Calculated properties

Q: What does r2SCAN on HSE06 geometries give for Ag at the Zr position in m-zirconium oxide (q = +2, S = 1/2, approximately C1 symmetry) (remark: a lower, rearranged state exists)?
A: The spin population summed over all Ag atoms is 0.00 electrons, the spin population summed over all O atoms is 1.04 electrons and the spin population summed over all Zr atoms is -0.04 electrons.